Q: What does transition-state theory on r2SCAN+rVV10 give for the reaction O-SiI3* + H2O → O-SiI2(OH)* + HI (co-reactant's ligand exchange; following O-H* + SiI4 → O-SiI3* + HI; the grafted Si is bonded to one O of the surface) on OH-terminated α-cristobalite SiO2(101) with 4.9 OH nm⁻² as single silanols (slab area 1.63 nm² per cell) (remark: this method missed its lab check on barriers)?
A: The base-10 log of the elementary-step rate constant, in s⁻¹, from the adsorbed initial state at 300 °C is 5.0 and the base-10 log of the elementary-step rate constant, in s⁻¹, from the adsorbed initial state at 400 °C is 5.9.